Calculated properties

Formula & Space group & System & Method & Remark & Result & observed \\
\hline
As2Te3 & C2/m & sheet, 3 layers & PBE+D3(BJ) & - & mean electron mass 0.07 electron masses & - \\
Ni₂Y₂SiTe(112̄0) surface & R3m, No. 160 & d_slab = 8.6 Å & DFT-PBE & - & electron affinity 2.62 eV & - \\
Cd₃Ca & Pm3̄m, No. 221 & neutral interstitial Cd (Cdᵢ), supercell of 32 atoms & DFT-PBE & - & density of states within about 0.4 eV of the Fermi level 0.491 states/eV per atom & - \\
AlCuCoTi(110) surface & P4mm, No. 99 & d_slab = 4.0 Å & DFT-PBEsol & - & density of states within about 0.2 eV of the Fermi level 0.853 states/eV per atom & - \\
Zn₂CuMgO₄ & Pm, No. 6 & - & DFT (LDA) & - & net moment 0.10 μB per atom & - \\
ZrTiHf₂S₈ & P2/m, No. 10 & - & PBE+rVV10L & doubtful & mean electron mass 0.58 electron masses & - \\
TiZrBa₂O₆ & P4mm, No. 99 & substitutional La on the Zr site (La_Zr), sublattice concentration 1/4 & DFT-PBE & - & lattice constant a 5.858 Å; lattice constant c 4.378 Å; mean distance from the doped site to its 6 nearest neighbours 2.331 Å; change in volume per atom 4.738 % & - \\
Pt2Si & P-62m & (10-10) surface, 11.2 Å film & DFT (r2SCAN) & - & work function 5.13 eV & Pt2Si (I4/mmm): work function 5.6 eV \\